First-principles data

formula	symmetry	case	functional	remark	result
clean Ir(111)	-	band of the C-H stretch of CH bonded to two C and Pt (2 modes per cell) at the reacting site after the step Pt(MeCp)Me3 → C9H15Pt* + H* (Pt(MeCp)Me3 dissociates at a C-H bond of the ring's methyl), 1.0 nm² cell	DFT-PBEsol	such values missed their lab check in r2SCAN+rVV10; the product may have lower forms	intensity-weighted mean harmonic frequency 3137 cm-1
α-quartz SiO2	P3221	C on Si's site next to interstitial Cu, charge 0, C1 symmetry, local vibrational mode: the 2nd highest of 3, mainly a stretch of O-C	PBEsol at r²SCAN's lattice	its lab check passed, but had no case like this	wave number within the harmonic approximation 1384 cm-1
clean Ru(0001)	-	band of the C-H stretch of CH3 bonded to N (the higher in wavenumber of 2 such; 2 modes per cell) at the reacting site before the step NMe2* → NMe* + CH3* (earlier: NMe2 is adsorbed alone), 1.0 nm² cell	rev-vdW-DF2	such values missed their lab check in r2SCAN+rVV10	intensity-weighted mean harmonic frequency 2899 cm-1
zinc-blende gallium monoarsenide	F-43m	nitrogen–oxygen defect pair (NAs–OAs), charge +1, Cs symmetry, local vibrational mode: the 4th highest of 6, shared by the defect's N and O	DFT-r2SCAN	-	wave number within the harmonic approximation 402 cm-1; harmonic vibrational frequency with the defect's ¹⁴N replaced by ¹⁵N 391 cm-1; harmonic wavenumber after ¹⁶O → ¹⁸O isotopic substitution of the defect's oxygen 385 cm-1
wurtzite gallium mononitride	P6_3mc	sodium incorporated on the gallium sublattice (NaGa), charge -2, C3v symmetry, local vibrational mode: the 3rd highest of 7, mostly of atoms other than the defect's Na, 2-fold degenerate	DFT-r2SCAN	may lie within the host's longitudinal optical band	wave number within the harmonic approximation 766 cm-1
hydroxylated monoclinic HfO2(001), with 7.6 bridging OH per nm²	-	band of the bend of OH bonded to two Hf (the highest in wavenumber of 3 such; 3 modes per cell) at the reacting site before the step O-H* + MoO2Cl2 → O-MoO2Cl* + HCl, 1.1 nm² cell	rev-vdW-DF2	such values missed their lab check in r2SCAN+rVV10	intensity-weighted mean harmonic frequency 1105 cm-1
(10-10) surface of AlN with one OH group bonded to each outermost aluminum and one hydrogen atom to each outermost nitrogen	-	band of the O-H stretch of weakly hydrogen-bonded OH bonded to Al (one mode per cell) at the reacting site after the step O-H* + MoO2Cl2 → O-MoO2Cl* + HCl, 0.9 nm² cell	rev-vdW-DF2	the product may have lower forms	wave number (harmonic) 3646 cm-1
β-Si3N4(0001) with 6.0 NH2 and 6.0 NH per nm²	-	band of the N-H stretch of hydrogen-bonded NH bonded to two B and Si (one mode per cell) at the reacting site after the step N-H* + B2H6 → N-B2H5* + H2, 1.5 nm² cell	DFT-PBEsol	such values missed their lab check in r2SCAN+rVV10; the product may have lower forms	wave number (harmonic) 2919 cm-1
zinc-blende ZnS	-	vacancy–hydrogen defect pair (V_{Zn}–H_{i}), charge -1, C3v symmetry, local vibrational mode: the 2nd highest of 3, a bend or wag of H across its bond to S, 2-fold degenerate	DFT-r2SCAN	-	wave number within the harmonic approximation 571 cm-1; harmonic wavenumber for a supercell of 64 lattice sites with single-k-point sampling 577 cm-1; ω_harm (defect H → D) 422 cm-1
cubic scandium sesquioxide	Ia-3	vacancy–hydrogen defect pair (V_{O}–H_{i}), charge 0, C1 symmetry, local vibrational mode: the highest of 2	DFT-r2SCAN	the H fills the vacancy	wave number within the harmonic approximation 1293 cm-1; ω_harm (defect H → D) 921 cm-1
Ge(100)-(2×1)-H phase with all dimers doubly occupied as H–Ge–Ge–H	-	band of the N-C stretch of CH3 bonded to N (mixed with the N-C stretch of CH2 bonded to C and N; C-C stretch of CH3 bonded to C; the higher in wavenumber of 2 such; 2 modes per cell) at the reacting site after the step Ge-H* + Hf(NEtMe)4 → Ge-Hf(NEtMe)3* + HNEtMe, 1.3 nm² cell	DFT-PBEsol	the product may have lower forms	intensity-weighted mean harmonic frequency 1138 cm-1
cubic yttrium sesquioxide	Ia-3	aluminum–oxygen defect pair (Al_{Y}–O_{i}), charge -2, C1 symmetry, local vibrational mode: the 3rd highest of 5, mainly a stretch of O-Al	RPBE at r²SCAN's lattice	its lab check passed, but had no case like this	wave number within the harmonic approximation 691 cm-1
hydroxylated (0001) surface of α-Al2O3 at a bridging OH coverage of 15.3 nm⁻²	-	band of the O-H stretch of hydrogen-bonded OH bonded to two Al (the 2nd highest in wavenumber of 4 such; one mode per cell) at the reacting site after the step O-H* + (O)2HfCl2* → (O)3HfCl* + HCl (earlier: HfCl4 binds at O-H and loses Cl as HCl, then the grafted group loses Cl as HCl to another O-H), 1.4 nm² cell	DFT-PBEsol	such values missed their lab check in r2SCAN+rVV10; the product may have lower forms	wave number (harmonic) 3582 cm-1
amorphous InGaZnO4 with 6.9 OH/nm²	-	band of the bend of OH bonded to Ga and In (mixed with the bend of OH bonded to two Zn; the 3rd highest in wavenumber of 3 such; one mode per cell) at the reacting site before the step O-H* + O-AlMe2* → (O)2AlMe* + CH4 (earlier: AlMe3 monomer binds at O-H and loses Me as CH4), 1.2 nm² cell	r²SCAN+rVV10	such values missed their lab check in r2SCAN+rVV10; one small patch, and a learned potential made the glass; noisy force constants	wave number (harmonic) 715 cm-1; harmonic wavenumber after deuteration (H → D) 524 cm-1
zinc-blende InP	F-43m	C on P's site next to Si on In's site, charge 0, C3v symmetry, local vibrational mode: the highest of 6 found about its light atoms, shared by the defect's Si and C	PBEsol at r²SCAN's lattice	further local modes may be missing	harmonic wavenumber for a supercell of 64 lattice sites with single-k-point sampling 649 cm-1